L10 NiCu (P4/mmm), (110) surface, 10.5 Å film
functional: DFT-PBEsol
average nearest-neighbor distance ⟨dNN⟩: 2.440 Å
height difference between the highest and lowest nuclei in the film: 8.729 Å
minimum interatomic distance: 2.404 Å

B20 OsSi, (001)-oriented surface, t_film = 4.7 Å
functional: DFT-PBEsol
average nearest-neighbor distance ⟨dNN⟩: 2.425 Å
height difference between the highest and lowest nuclei in the film: 3.368 Å
minimum interatomic distance: 2.396 Å